Formula & Space group & System & Functional & Cubic anharmonic force as a percentage of the harmonic force at classical thermal displacements & Percentage contribution of four-phonon processes to the scattering of heat-carrying phonons & Percent of lattice heat conduction due to interband phonon tunneling \\
\hline
MgCr2SnSe6 & R3 & at 300 K & DFT (r2SCAN) & 18 & 4 & 3 \\
SnCoMnTi & F$\bar{4}$3m, cubic & at 600 K & DFT (r2SCAN) & 26 & 13 & 18 \\